Simulation summary

| Compound | Symmetry | System | Functional | Remark | Result |
|---|---|---|---|---|---|
| Rb3KTe2 | P-4m2 | - | PBEsol | - | frequency of the lowest Γ-point optical mode (negative values denote imaginary frequencies) 47.52 cm⁻¹; average ε∞ 3.526; mean long-wavelength refractive index 1.878 |
| ZrMoNiSi₃ | #38 | - | HSEsol | - | density of states N(E) averaged over approximately EF ± 0.2 eV 0.282 states/eV per atom; VRH shear modulus G 83.43 GPa; VRH-averaged elastic modulus E 215.1 GPa; Poisson's ratio νH in the Hill approximation 0.289; longitudinal acoustic velocity (polycrystalline average) 6.683 km s⁻¹; transverse acoustic velocity vT in polycrystalline form 3.641 km s⁻¹ |
| Nb₃V₂Cr | #65 | - | r2SCAN | - | unit-cell parameter a 4.282 Å; lattice constant b 13.70 Å; unit-cell parameter c 3.145 Å; calculated density 7.788 g/cm^3; average nearest-neighbor distance 2.658 Å; minimum distance from Nb to its nearest neighbors 2.657 Å |
| IrPdSi | #216 | - | PBEsol | - | Debye temperature derived from elastic moduli 356.8 K |
| Sr₃Sn₂O₇ | #65 | cell parameters taken from Ba₃Sn₂O₇ | r2SCAN | without LO-TO splitting | ω_max(Γ) 713 cm⁻¹ |
| HfTi₅C₃ | #157 | - | GFN1-xTB (tight binding) | - | incompressibility 181 GPa |
| Cd₆BeS₇ | #160 | - | r2SCAN | without LO-TO splitting | ω_max(Γ) 615 cm⁻¹ |
| C2GeSi7 | R3m | - | PBEsol | - | enthalpy of formation 0.3 eV atom⁻¹ |
| Ba₄H₄At₃I | #107 | - | SCAN | - | average volume per atom 30 Å^3/atom |
| Ga₃BAs₄ | #160 | - | PBEsol | - | enthalpy of formation -0.1 eV atom⁻¹ |
| MnPd₂PtO₆ | #65 | - | HISS | - | magnetic moment 0.5 μB/atom |
| Sn₂SbAs₅ | #42 | - | PET-MAD-S 1.6 (machine-learned potential) | - | maximum zone-centre phonon frequency ω_max of the modelled cell 205.8 cm⁻¹ |